First-principles data

Q: What does r2SCAN meta-GGA give for YScAl2O6 (space group P21/m)?
A: The formation energy is -3.59 eV/atom.

Q: What does DFT (PBE) give for KTh2Te6 (space group Amm2)?
A: The formation energy is -1.11 eV/atom.